Calculated properties

Crystal  Case  Theory  Remark  Transition-state energy referenced to the vapour-phase reactant [eV]
reaction TiCl4* → TiCl3* + Cl* on Al-terminated γ-TiAl(110) precovered with 6.6 C2H5 per nm²  1.37 nm² cell  RPBE//rev-vdW-DF2  the saddle has no imaginary mode on a rigid slab; the surface itself rearranges; the layer rearranges into a higher form than its reference, and a lower one may exist; may include a further rebuilding of the surface  2.64